1. reaction MoCp(CO)2(NO)* → Mo(cyclo[CCHCHCHCH])(CO)2(NO)* + H* on Mo(110) precovered with 1.7 (Cp) per nm², 1.75 nm² cell: RPBE//rev-vdW-DF2 (remark: the barrier may be too high, as the path starts above the reactants' lowest state) transition-state energy referenced to the vapor-phase reactant -0.60 eV
2. reaction Ru(acac)3* → Ru(CH3C(O)CHC(CH2)O)(acac)2* + H* on Ru(0001) precovered with 5.0 H per nm², 1.59 nm² cell, acac: acetylacetonate: optB88-vdW//rev-vdW-DF2 (remark: the same calculation in rev-vdW-DF2 missed its lab check on clean surfaces' barriers; the search may have missed a lower arrangement of the layer; any barrier to entering the layer is left out) transition-state energy referenced to the vapor-phase reactant -2.67 eV